With RPBE ΔSCF on r²SCAN+rVV10 geometries, we obtain for a surface Ti atom (bonded to 5 N, and to N of the adsorbate; level with the adsorbate-free surface's top heavy atom; one of 2 alike) beside the adsorbed product of the step N2H4 → NHNH2* + H* (N2H4 dissociates at a bond to H) on bare TiN(100) (coverage 0.86 per nm²) (remark: its lab check passed, but had no case like this; the program warned about the relaxation's electronic state; its calibration, in a metal, may not carry over; the product may have lower forms) a binding energy of the Ti 2p3/2 photoemission line (zero at the Fermi level, calibrated using one measured line) of 454.97 eV.
Calculations on Pt on Si's site next to interstitial Na in diamond cubic Si (space group Fd-3m) (in its lowest form at each charge) with DD-r²SCAN (remark: the spin is unsure) yield a lowest eigenvalue of the elastic dipole tensor in charge state 0 (positive for lattice expansion) of 1.2 eV, an intermediate principal elastic dipole component, charge 0 (sign convention: positive = expansive) of 8.1 eV and a maximum eigenvalue of the elastic dipole tensor Pij for q = 0 (positive = expansive) of 14.5 eV.
Calculations on a surface Ge atom (bonded to 3 Ge, and to C of the adsorbate; 0.4 Å below the adsorbate-free surface's top heavy atom) beside the adsorbed product of the step AlMe3 → AlMe2* + Me* on unpassivated germanium (100) in the p(2×2) tilted-dimer structure (coverage 0.78 per nm²) with PBEsol ΔSCF on r²SCAN+rVV10 geometries (remark: its lab check passed, but had no case like this; a 3p hole stands in for the 3d one; the product may have lower forms) yield an EB(Ge 3d5/2) (adsorbate-free surface E_vac = 0, calibrated to one experimental line) of 33.86 eV and a Ge 3d5/2 core-level shift with respect to the substrate line of 0.04 eV.
Calculations on gaseous GeO2 (name: germanium dioxide) with binary-encounter-Bethe (BEB) theory on G0W0 levels//ωB97X-D3(BJ) (remark: this method missed its lab check) yield a maximum of the total ionization cross section σ_ion(E) for electron collisions of 6.12 Å².
With rev-vdW-DF2, we obtain for Mg in place of one Ti atom 3.8 Å below the Si/Ti-terminated Ti5Si3(0001) surface (remark: this method missed its lab check on pure metals) a formation energy of substitutional Mg on the Ti site (referenced to the elemental solids) of 1.60 eV.
Calculations on B on O's site in bixbyite In2O3 (space group Ia-3) (charge +5, B relaxed off the site, like an interstitial beside a vacancy, no free-carrier scattering, 1e20 defects/cm³) with PBEsol (partly with r²SCAN force constants) + T-matrix and Boltzmann transport (remark: the same calculation in r2SCAN missed its lab check on dopants that give free carriers; the defect's scattering is probably a little low) yield a lattice thermal conductivity at room temperature with defect scattering from force-constant changes only of 8.10 W/m·K.
With PBEsol on HSE06 geometries, we obtain for the B_Mg–Sc_Mg center in MgO (space group Fm-3m, No. 225) (charge +1, spin 1/2, about Cs symmetry, nucleus: O with 6 Mg at 2.09 to 2.12 Å, 2.99 Å from the atom with the most spin) a ¹⁷O hyperfine coupling (Axx + Ayy + Azz)/3 of -15.6 MHz, a ¹⁷O anisotropic hfi parameter (A∥ − a)/2 of -0.36 MHz, a CQ(¹⁷O) of 0.40 MHz and an integrated spin magnetization in the atom's Voronoi volume of 0.004 electrons.
With LDA, we obtain for Pca2₁ Hf₀.₅Zr₀.₅O₂ with Mg on 6.25% and Ta on 12.5% of the cation sites (stress-free, one quasi-random Hf13Zr13Ta4Mg2O64 cell, lowest unconstrained path found for polarization reversal in 32 formula units) (remark: not checked against measurements) a barrier height for polarization switching of 45.2 meV per formula unit.
With ωB97M-V/SMD//B3LYP-D4, we obtain for aqueous Si-O bond cleavage of SiF₃-OAl(OH)₃⁻ (Al silicate cluster model) by H₃PO₄ (3 further explicit waters, etchant at 1 mol/L, associative path) (remark: this method missed its lab check; includes the metal's uptake of water; the metal may hold too few waters; forms with a further bridge, which can be much lower, were left out) an electronic energy of the reactant complex relative to the isolated reactants of -82.5 kJ/mol, a ΔE‡_el (separated reactants → TS1, Si-O bond formation) of -75.9 kJ/mol, an electronic energy of intermediate 1 (adduct) referenced to the infinitely separated reactants of -102.9 kJ/mol, an electronic energy of the second saddle point (H transfer) relative to the separated-reactant asymptote of -57.2 kJ/mol, an E_elec rel. to isolated reactants (2nd intermediate, adduct) of -81.0 kJ/mol and an electronic energy at the third saddle point (forming Si···O bond) with the separated reactants taken as zero of -60.7 kJ/mol.
With r²SCAN ΔSCF on r²SCAN+rVV10 geometries, we obtain for an O atom (in a molecule with no bond to the surface; bonded to C; one of 2 alike) of intact adsorbed CoCp(CO)2 on hydroxylated α-Al₂O₃(0001) surface with 15.3 bridging OH groups per nm² (coverage 0.73 per nm²) (remark: not checked against measurements) a core-level O 1s binding-energy shift (relative to O bonded to C in gaseous CoCp(CO)2) of -0.70 eV, an initial-state part of the O 1s shift (relative to O bonded to C in gaseous CoCp(CO)2) of 0.11 eV and a final-state (screening) part of the O 1s shift (relative to O bonded to C in gaseous CoCp(CO)2) of -0.81 eV.
With PBEsol on HSE06 geometries, we obtain for the Fe_Ga–Nᵢ center in wurtzite GaN (charge +1, spin 5/2, about C1 symmetry, nucleus: Fe with 5 N at 1.90 to 2.03 Å, part of the defect and with the most spin) (remark: a state with opposed spins is lower; not HSE06's ground state) an integrated spin magnetization in the atom's Voronoi volume of 3.233 electrons.
With r²SCAN+rVV10, we obtain for the band of the Si-C stretch of CH3 bonded to Si (one mode per cell) at the reacting site after the step SiHMe3 → SiMe3* + H* on bare ruthenium (0001) substrate (1.0 nm² cell) (remark: such values missed their lab check in r2SCAN+rVV10; the product may have lower forms) a band position (harmonic approximation) of 666 cm-1.
Calculations on layered hexagonal (held flat) Al0.75Sc0.25N with Zr on 6.25% of the cation sites and compensating vacancies on 2.08% of the cation sites (clamped to the wurtzite phase's (0001) plane at +1% biaxial strain, one quasi-random Al32Sc12Zr3N48 cell) with LDA (remark: not checked against measurements) yield an energy difference from the wurtzite film, E − E_film(wurtzite) of 105.3 meV per formula unit.
Calculations on the layered Ruddlesden-Popper perovskite Ba₄Hf₃O₁₀ ((001) film at -2% biaxial strain, space group Cmce, the ideal Ruddlesden-Popper cell's axes a ≤ b, single domain at 0 K and fixed strain) with LDA (remark: not checked against measurements) yield a large-signal out-of-plane permittivity over ±1 MV/cm of 27.0, an out-of-plane ΔP at 1 MV/cm of 2.30 μC/cm2 and a stored energy density at an out-of-plane field of 1 MV/cm of 1.15 J/cm³.
With HSE06 ΔSCF, we obtain for a Ge atom (bonded to 1 Si at 2.40 Å and 2 Ge at 2.44 to 2.59 Å; 2.1 Å from the defect's centre; 2.1 Å into the Si0.5Ge0.5 from the interface) at a Si vacancy (charge 0; 0.7 Å into the Si0.5Ge0.5 from the interface) in a stack of commensurately grown Si₀.₅Ge₀.₅ on the (001) surface of silicon (remark: atoms' shifts narrowly missed their lab check; one small model of the interface) a Ge 2p CLS vs. the same atom with the defect absent of -0.09 eV.
With PBE0-D3(BJ) on r²SCAN+rVV10 geometries, we obtain for the reaction P-O + H2S → P-SH + H-O of one molecule with one P-O bond in Si₃₂P₄O₇₄ supercell representing PSG with Si/P = 8 (at one 1.55 Å bond picked as typical, with the attacked P bonded to 4 O, and the leaving O to 1 P and 1 Si at an angle of 152° to the bond) (remark: the same calculation in r2SCAN+rVV10 missed its lab check on reaction energies; the glass is a bond-switching model) an energy of the product minus that of the free molecule plus the empty glass of 0.69 eV.
Calculations on the reaction Ni(Me-amd)2* → Ni(CH3NC(CH3)NCH2)(Me-amd)* + H* on Al/Ni-terminated NiAl(110) precovered with 5.5 C2H5 per nm² (1.64 nm² cell, Me-amd: N,N'-dimethylacetamidinate) with harmonic transition-state theory on rev-vdW-DF2 (remark: this method missed its lab check on clean surfaces' barriers; the barrier may be far too high, as the path may not begin at the reactant's lowest pose; counts from the reactant's rearranged layer; the top may be too high, as its layer is in a higher form than the reactant's; the search may have missed a lower arrangement of the layer; getting through the layer probably has a higher barrier; may be too fast, as any rise to the separated fragments isn't counted) yield a log₁₀ of the reaction probability per gas-surface collision at 300 °C, without blocking by the layer of -18.2.
Calculations on the band of the O-H stretch of hydrogen-bonded OH bonded to In and Zn (one mode per cell) at the reacting site before the step O-H* + AlMe3 → O-AlMe2* + CH4 on amorphous InGaZnO4 with 6.9 OH per nm² (1.2 nm² cell) with rev-vdW-DF2 (remark: such values missed their lab check in r2SCAN+rVV10; one small patch, and a learned potential made the glass) yield a band position (harmonic approximation) of 3482 cm-1.
Calculations on a Ga atom (bonded to 4 O and 1 H; to 5 O without the defect; 2.08 Å from the defect) at an O vacancy with one H 3.0 Å away (charge +1; as H on metal; the missing O was bonded to 2 In and 2 Ga; the metals nearest to the vacant site are In at 2.2 Å, Ga at 2.4 Å, Ga at 2.4 Å, In at 2.8 Å and Ga at 3.4 Å) in amorphous In-Ga oxide (In:Ga = 1:1) with r2SCAN (remark: such values missed their lab check; a learned potential made the glass) yield a ⁷¹Ga C_Q of 21.7 MHz and a quadrupolar asymmetry of 0.69.
Calculations on the Al_Si–C_N center in beta-Si₃N₄ (space group P6₃/m, No. 176) (in its lowest form at each charge) with HSE06 (remark: the pair may not be bound; the supercell may bias an open shell's anisotropy; not checked against measurements) yield a gradient of formation energy against tensile biaxial strain, (001) plane, charge -1, p-type limit (EF at VBM) of -166 meV/%, a dE_f/dε for uniaxial stress ∥ [100] (ε > 0 in tension, q = -1, EF = E_VBM, min. over orientations) of -58 meV/% and a maximum strain derivative of the defect formation energy over orientations, uniaxial tension along [100], charge state -1, Fermi level at the VBM of -35 meV/%.
With PBEsol with a finer k-mesh on r²SCAN+rVV10 geometries, we obtain for a short-circuited SrVO₃(001)/Hf₀.₅Zr₀.₅O₂(001)/SrVO₃(001) capacitor with a polar Pca2_1 film and SrO-terminated electrodes (8 cation planes thick, ordered alloy, cubic perovskite SrVO3 strained to fit the film, abrupt single-domain model, polarization counted from cubic fluorite) (remark: the same calculation in HSE06 missed its lab check; the electrode is strained by up to 6.8%; sensitive to spin) an electron Schottky barrier height with polarization pointing away from the interface of 1.31 eV, an EC − EF at the interface that the polarisation points towards of 2.06 eV and a hole Schottky barrier height with polarization pointing toward the interface of 1.98 eV.
With r²SCAN+rVV10 on rev-vdW-DF2 geometries, we obtain for an ordered monolayer of the phosphonic acid C8H19O3P (R-PO(OH)2 → RPO3H* + ½ H2, R = octyl) on adsorbate-free Ni(111) surface (3.21 molecules per nm², 1 per cell) (remark: this kind of calculation missed its lab check; such changes were mostly too negative) a Φ_coated − Φ_uncoated of -1.24 eV.
With harmonic transition-state theory on RPBE//rev-vdW-DF2, we obtain for the reaction NiCp2* → Ni(Cp)* + (Cp)* on Ni/Si-terminated NiSi(111) precovered with 2.6 N(CH3)2 per nm² (1.54 nm² cell) (remark: any barrier to entering the layer is left out; only an estimate, as no saddle converged; may be too fast, as any rise to the separated fragments isn't counted) a log₁₀ of the reaction probability per gas-surface collision at 300 °C, without blocking by the layer of -26.1.
Calculations on a vdW bilayer of GaS with zero twist angle and AbbA BccB stacking (under a vertical pressure of 1 GPa, sites lettered from the bottom, anions in capitals) with HSE06 on r²SCAN+rVV10 geometries (remark: not checked against measurements) yield a calculated energy gap of 2.76 eV.